{"compound": "aqueous cleavage of the Si-O bond of Si(OH)2-O in the ring Si(OH)2O(SiH2O)3 (a cluster model of SiO2) by two HF", "system": "3 further explicit waters, etchant at 1 mol/L, its parts already together, associative path", "method": "ωB97M-V/SMD//B3LYP-D4", "remark": "this method missed its lab check", "electronic energy of the reactant complex relative to the isolated reactants [kJ mol⁻¹]": -41.0, "electronic energy of the first saddle point (Si–F bond formation) measured from the separated reactants [kJ mol⁻¹]": -23.3, "electronic energy change from the separated reactants to the first intermediate (adduct) [kJ mol⁻¹]": -28.7, "electronic energy of the hydrogen-transfer transition state (TS2) referenced to the infinitely separated reactants [kJ mol⁻¹]": -37.4, "INT2 (adduct) electronic energy relative to infinitely separated reactants [kJ mol⁻¹]": -54.9, "E_rel(TS3) vs. separated reactants, Si-O breaking, 4 H transferred [kJ mol⁻¹]": -3.6}